{"formula": "rhombohedral YLaO3", "sg": "R32, #155", "case": "(10-10) surface, film thickness 5.2 Å", "xc": "DFT (r2SCAN)", "E_surf [J/m2]": 1.19}
{"formula": "orthorhombic HfGeO4", "sg": "Fmmm, #69", "xc": "DFT (PBEsol)", "m_e* [m_0]": 0.72}
{"formula": "orthorhombic ZnHgCdS3", "sg": "Imm2, #44", "xc": "DFT-LDA", "E_f [eV/atom]": -0.59}
{"formula": "thenardite (Na2SO4)", "sg": "Fddd, #70", "case": "(010) surface, film thickness 12.2 Å", "xc": "DFT (PBEsol)", "mean nearest-neighbour distance [Å]": 1.727, "extent of the slab's atomic coordinates along the surface normal [Å]": 11.58, "closest atom–atom distance [Å]": 1.477}
{"formula": "tetragonal SnHfS4", "sg": "I4_1/a, #88", "xc": "DFT (PBE)", "E_f [eV/atom]": -0.81}
{"formula": "trigonal InGa2AsSb2", "sg": "P3m1, #156", "xc": "DFT (PBEsol)", "N(E) within ~0.4 eV of E_F [states/eV per atom]": 0.094}
{"formula": "Ba4Bi3", "sg": "I-43d", "case": "Sb substituting for Bi, 1 in 12", "xc": "TPSS", "remark": "doubtful", "N(E) within ~0.4 eV of E_F [states/eV per atom]": 0.624}
{"formula": "GaAl2P2As", "sg": "P3m1", "xc": "HSE06@PBE", "calculated maximum gap around the Fermi energy [eV]": 2.064, "calculated occupied-unoccupied gap [eV]": 2.064}